[r2SCAN] rutile SnO2 (space group P4_2/mnm), Sb at the Sn position, in the q = +1 charge state: on-site IFC of Sb (softest axis) = 28.9 eV/Å², on-site IFC of Sb (intermediate axis) = 33.2 eV/Å², maximum principal value of the onsite force-constant tensor Φ_ii of the antimony atom = 43.0 eV/Å²
[transition-state theory on RPBE with r²SCAN+rVV10's prefactor] one adsorbed Ru atom on an Ag(100) substrate (remark: the same calculation in r2SCAN+rVV10 missed its lab check on barriers): k_hop per path along the easiest direction (T = 25 °C) = 0.85 s⁻¹, k_hop per path along the easiest direction (T = 100 °C) = 300 s⁻¹, k_hop per path along the easiest direction (T = 250 °C) = 240000 s⁻¹, k_hop per path along the easiest direction (T = 400 °C) = 9.9e+06 s⁻¹
[ωB97M-V//ωB97X-D3(BJ)] gas-phase elimination of atomic fluorine from WSF⁺ yielding WS⁺ (remark: not checked against measurements): fragmentation energy at 0 K = 5.10 eV
[r²SCAN + transition-state theory with a kT/h prefactor] Si dangling bond (backed by two Si and one O) near the interface of SiO2 on Si(001) (model 3), 0.7 Å into the Si from interface 2, total charge 0, reaction: Si• + H2O → Si-OH + H (remark: one path at one site in one model; the released atom ends up bonded, not free; an end point may not be fully relaxed; not checked against measurements): log10 of the ZPE-corrected reverse rate constant in s⁻¹ at 125 °C = -1.7, log10 of the ZPE-corrected reverse rate constant in s⁻¹ at 400 °C = 4.5
[rev-vdW-DF2//r²SCAN+rVV10] methylated a-SiO2 slab modeling SiOCH, bearing 2.8 Si-CH3 groups and 1.4 OH groups per nm², full inhibitor layer of ethanol (bound by EtOH → C2H5O* + H*, opening a bond of the surface), inhibitor coverage 3.4 nm⁻² (molecules), 1.45 nm² cell (remark: r2SCAN+rVV10 missed its lab check on layers' densities and losses; one patch of a glass that a learned potential made; sensitive to the site; the slab may have a lower form; this layer may not form): layer-averaged reaction energy per molecule = -0.78 eV, ΔE_r of re-attaching the weakest-held molecule = -0.74 eV
[dielectric-dependent range-separated hybrid r²SCAN] substitutional nitrogen on the selenium sublattice of an unsupported 2H-WSe2 monolayer at 2% tensile biaxial strain (remark: such values missed their lab check): (+/0) defect level above the top of the valence band = 0.23 eV, (+/0) defect level below the bottom of the conduction band = 2.06 eV, (+1/0) transition level referenced to vacuum = -5.62 eV, (0/-) defect level above the top of the valence band = 1.17 eV, (0/-) defect level below the bottom of the conduction band = 1.11 eV, (0/-1) transition level referenced to vacuum = -4.67 eV
[ωB97M-V//ωB97X-D3(BJ)] gas-phase dissociation SnMeI2⁻ → SnI2⁻ + CH3 (remark: not checked against measurements): fragmentation energy at 0 K = 2.44 eV
[transition-state theory on r²SCAN+rVV10] bare TiN(100), ethanol adsorbed, 1.16 nm² cell, gas at 10 Pa (remark: not checked against measurements): log10 θ_eq of the intact molecule at 250 °C, neglecting reactions = -4.5
[LDA] w-Al0.67Sc0.33N:Y with Y at 8.33% of cation sites, zero pressure, single Al28Sc16Y4N48 SQS realization, uniform (no nucleation or domain walls) switching through the layered hexagonal structure: spontaneous polarization P_s (half the switched charge along c) = 98.4 μC/cm2
[scalar-relativistic ωB97M-V] an isolated pair of neutral H and Fe atoms, lowest electronic state found, head-on collision, by centre-of-mass energy (remark: not checked against measurements): apsis of the collision at 1000 eV = 0.1526 angstrom, apsis of the collision at 3000 eV = 0.0750 angstrom
[RPBE//rev-vdW-DF2] Al(N(CH3)2)I2 adsorbed on Al/Sc-terminated Al3Sc(111) (remark: the same calculation in rev-vdW-DF2 missed its lab check on binding energies): ΔG_ads (harmonic approximation, 200 °C, 10 Pa) = 0.44 eV, ΔG_ads (harmonic approximation, 300 °C, 10 Pa) = 0.72 eV, ΔG_ads (harmonic approximation, 400 °C, 10 Pa) = 1.00 eV
[detailed balance with unit sticking on optB88-vdW//rev-vdW-DF2] CO adsorbed on the (110) facet of Mo5Si3 with Si as the terminating layer (remark: the same calculation in rev-vdW-DF2 missed its lab check on binding energies): base-10 logarithm of the desorption rate constant in s⁻¹ at 200 °C = -0.7, base-10 logarithm of the desorption rate constant in s⁻¹ at 300 °C = 2.1, base-10 logarithm of the desorption rate constant in s⁻¹ at 400 °C = 4.1
[harmonic transition-state theory on optB88-vdW//rev-vdW-DF2] CH3NH(ads) → CH3N(ads) + H(ads) on the Ir(111) surface (remark: the same calculation in rev-vdW-DF2 missed its lab check on barriers): 200 °C forward rate constant, log10(k/s⁻¹) = 4.5, 300 °C forward rate constant, log10(k/s⁻¹) = 6.1, 400 °C forward rate constant, log10(k/s⁻¹) = 7.2, log10 of the reverse rate constant in s⁻¹ at 300 °C, per site at unit coverages = 1.0
[B2GP-PLYP-D3(BJ)//ωB97X-D3(BJ)] gas-phase ion-pair formation e⁻ + Si(OH)(OEt)2 → Si(OEt)2⁺ + OH⁻ + e⁻ (remark: not checked against measurements): thermochemical threshold at 0 K = 9.85 eV
[r²SCAN+rVV10] polar orthorhombic (Pca21) ZrO2 with Mg on 9.38% of the cation sites and compensating vacancies on 4.69% of the O sites, unstressed, one Zr29Mg3O61 special quasi-random structure, single-domain, long axis labelled 1, positive 3 along the polarization relative to the fluorite parent phase (remark: not checked against measurements; a more distorted form of the stress-free polar phase is lower): piezoelectric stress coefficient e31 = 0.30 C/m², piezoelectric stress coefficient e32 = -1.02 C/m², piezoelectric stress coefficient e15 = 0.21 C/m², piezoelectric stress coefficient e24 = 0.94 C/m²
[r²SCAN-D4/SMD//B3LYP-D4] wet-etch step in which aqueous HF2⁻ breaks the Ge-O bond of the GeO2 cluster model Ge(OH)2F-OGe(OH)3, with 3 extra explicit water molecules and 1 M etchant, via an associative route (remark: this method missed its lab check): overall free-energy barrier ΔG‡ (25 °C, largest climb from the reactants or any earlier minimum) = 29.1 kJ mol⁻¹, log₁₀(k_TST/s⁻¹) per bond (25 °C, [etchant] = 1 M) = 7.7
[LDA] polar orthorhombic (Pca21) HfO2 with Er on 6.25% of the cation sites and compensating vacancies on 1.56% of the O sites, coherently strained (001) film, 0% biaxial, disorder represented by one Hf30Er2O63 quasirandom cell, single ferroelectric domain, 1-axis long, 3-axis parallel to the fluorite-referenced polarization (remark: not checked against measurements): C11 = 409 GPa, C22 = 400 GPa, C33 = 392 GPa, C23 = 137 GPa, C13 = 135 GPa, C12 = 168 GPa
[ωB97X-D3(BJ)] gaseous MoOF4⁻, doublet, anion of: tetrafluorooxomolybdenum: zero point energy (ZPE) = 0.317 eV, smallest harmonic wavenumber = 71 1/cm, maximum harmonic vibrational wavenumber = 1092 1/cm
[r²SCAN + dilute-defect thermodynamics with r²SCAN vibrations] Al-Ti compound Al3Ti (space group I4/mmm), Al-site vacancy, site with mult. 2, site symm. 4/mmm, Al3Ti-type (D0_22) structure (remark: this method missed its lab check on diffusion in compounds; uses lower magnetic states in which it wasn't relaxed): log10 of the equilibrium defect concentration per lattice site at 400 °C in the stoichiometric crystal = -17.3, base-10 logarithm of the equilibrium number of defects per lattice site at 400 °C in off-stoichiometric material with 0.2 at.% excess aluminum = -19.1, base-10 logarithm of the equilibrium number of defects per lattice site at 400 °C in off-stoichiometric material with 0.2 at.% excess titanium = -15.5
[r2SCAN] beta-Ga2O3 (space group C2/m), Ge at the Ga position, +1 charge state, on the gallium site with 4 oxygen neighbors between 1.84 and 1.87 Å (remark: such values missed their lab check): initial-state O 1s ΔBE referenced to the defect-free host (1 atom, distance to defect center 1.8 Å, algebraic minimum over 2 nonequivalent sites at that distance) = 0.82 eV, initial-state O 1s core-level binding energy shift relative to the pristine crystal, averaged over 3 atoms at 1.8 Å from the defect center (higher value of 2 inequivalent site types at that distance) = 1.07 eV, O 1s BE(defective) − BE(pristine), initial state only, 2-atom mean for the lower-valued of 2 kinds of site at 3.3 Å from the defect centre = 0.29 eV, initial-state ΔE_B(O 1s) w.r.t. perfect crystal (one atom at r = 3.3 Å from defect center, higher-valued of 2 site types at this r) = 0.35 eV, O 1s E_B(defective) − E_B(pristine) in the initial-state picture for an atom 3.4 Å from the defect centre = 0.33 eV
[r2SCAN] interstitial O in loosely packed, low-density amorphous InGaZnO4 (4.75 g/cm³), where the defect of charge 0 is a peroxide species, each O coordinated to Ga and Zn, the first at 1.91 and 2.03 Å, the second at 1.89 and 2.20 Å, respectively (remark: a learned potential made the glass; not checked against measurements, and a related check on crystals missed; a single hole may be bound too weakly; one site in one model; a lower form of another sort isn't counted): effective electron–electron correlation energy U = -0.40 eV
[r²SCAN+rVV10] TiO2:Al (rutile, 2 Al_Ti + 1 V_O in 16 f.u.), (101) film, biaxial strain ε = +2%, minimum-energy configuration among those sampled, P1, ideal rutile coordinate system (remark: not checked against measurements; the rutile cell can't hold a distortion that may lower it; for one orientation of the dopants): length of lattice vector a = 4.619 angstrom, cell length b = 4.660 angstrom, c-axis lattice constant = 2.929 angstrom, volume per f.u. = 31.50 Å^3, largest absolute difference between a cell angle and 90° = 1.7 degrees
[r²SCAN+rVV10] bare Ru(0001), reaction F* + BF2* → BF3 (ligand's removal by a reducing agent's fragment; following BF3 → BF2* + F*; the grafted B is bonded to one Ru of the surface), 1.01 nm² cell (remark: not checked against measurements): energy change of reaction, final state = separated products = -0.05 eV, energy change of reaction up to the adsorbed products = -0.42 eV, desorption energy of the gaseous product = 0.37 eV
[r²SCAN + transition-state theory with r²SCAN vibrations] the Ti adatom on Si-terminated C54 TiSi2(111), top atoms shifted to the lowest form found in the cut's own cell, with a the shortest axis and c the longest (remark: this method missed its lab check on pure metals' adatoms; a lower path may exist; the path runs obliquely to this direction): lg D_defect (D in cm²/s, 300 °C, along [-110]) = -16.8, log10 of the mass-transfer surface diffusivity δ_s·D_s in cm^3/s along [-110] at 100 °C, stoichiometric composition = -43.0, log10 of the mass-transfer surface diffusivity δ_s·D_s in cm^3/s along [-110] at 300 °C, stoichiometric composition = -32.0, log10 of the mass-transfer surface diffusivity δ_s·D_s in cm^3/s along [-110] at 400 °C, stoichiometric composition = -29.0